crystal; space group; theory; D_calc [g/cc]; avg. NN distance rNN [Å]; lattice parameter a [Å]; lattice parameter b [Å]; cell length c [Å]; mean Ga–neighbor distance (6 nearest neighbors) [Å]
In2ScGaAl4O12; P1; GGA-PBEsol; 4.773; 1.831; 6.227; 6.481; 6.628; 2.033